Computed values

Task: estimate the TM result for AlIn3Ge4O14 [R-3m].
Answer: volume per atom 10 Å3/atom

Q: What does SevenNet-0+D3(BJ) (machine-learned potential) give for KRbAl2As2O [P-1]?
A: The v_t (polycrystal) is 1.937 km/s and the Debye temperature Θ_D from the average sound velocity is 224.8 K.

Task: estimate the MACE-MPA-0 (machine-learned potential) result for a (110)-oriented TiNb2Sn surface [F-43m] (t_film = 7.0 Å).
Answer: specific surface energy 1.6 J/m2

Task: estimate the optPBE-vdW result for a (100)-oriented Nb5W2 surface [I4/mmm] (t_film = 4.8 Å).
Answer: average DOS within approximately ±0.2 eV of the Fermi level 0.920 states/eV per atom

Q: What does DFT-LDA give for a (11-20)-oriented BeHgS2 surface [R3m] (t_film = 5.6 Å) (remark: doubtful: it includes the strain energy of another functional's geometry)?
A: The specific surface energy is 0.5 J/m2.

Q: What does r2SCAN+SOC give for a (100)-oriented CaPtPdGa2 surface [P4/nmm] (t_film = 8.2 Å)?
A: The E_vac − E_F is 3.8 eV.

Task: estimate the HISS result for a (11-20)-oriented ordered In0.5Al0.5Se surface [R3m] (t_film = 9.3 Å).
Answer: calculated E_gap 1.3 eV

Task: estimate the BEEF-vdW result for a neutral Si interstitial in langasite Ba3Fe3Si2TaO14 (46-atom simulation cell) (remark: not the ground state).
Answer: total spin magnetic moment of the cell 26 μB and maximum local spin moment 3.712 μB

Task: estimate the r2SCAN meta-GGA result for RbK2Tl3I6 [C2/m].
Answer: v_t (polycrystal) 1.145 km/s and Debye temperature Θ_D from the average sound velocity 106.9 K

Q: What does r2SCAN+SOC give for the (11-20) surface of PtB [P-3m1] (6.1 Å film)?
A: The average DOS within approximately ±0.2 eV of the Fermi level is 0.261 states/eV per atom.

Task: estimate the DFT (PBEsol) result for BaSr2FeO5 [Immm] (remark: doubtful; without LO-TO splitting).
Answer: top zone-centre optical mode 537 cm⁻¹

Task: estimate the DFT (PBEsol) result for ScNiCu [Cmcm].
Answer: ΔH_f -0.4 eV/atom